DFT results

near-interfacial (V_O + 2 F) defect in the a-Al<sub>2</sub>O<sub>3</sub>/bixbyite In<sub>2</sub>O<sub>3</sub>(001) heterostructure, z = 5.2 Å into amorphous Al<sub>2</sub>O<sub>3</sub>, with z = 0 at interface 1 by HSE (remark: one site in one model; shallow levels aren't counted) => stable charge across the gap of bixbyite In2O3 0.00 e